Simulation summary

| crystal | case | theory | remark | electromechanical coupling kt² [%] |
|---|---|---|---|---|
| wurtzite GaN with Sr on 4.17% of the cation sites and Ge on 4.17% of the cation sites | stress-free, one quasi-random Ga44Sr2Ge2N48 cell | HSE06 | not checked against measurements | 1.6 |
| wurtzite ZnO with Sn on 2.08% of the cation sites and compensating vacancies on 2.08% of the cation sites | stress-free, one quasi-random Zn46SnO48 cell | LDA | not checked against measurements; the gap is narrow, which makes responses unsure | 10.0 |
| zinc- and zirconium-codoped wurtzite GaN, with 8.33% and 8.33% of cation sites occupied, respectively | (0001) film at +2% biaxial strain, one quasi-random Ga40Zn4Zr4N48 cell | LDA | not checked against measurements | 6.1 |
| wurtzite ZnS alloyed with Mg at 41.7% of the cation sites | stress-free, one quasi-random Zn28Mg20S48 cell | LDA | not checked against measurements | 1.9 |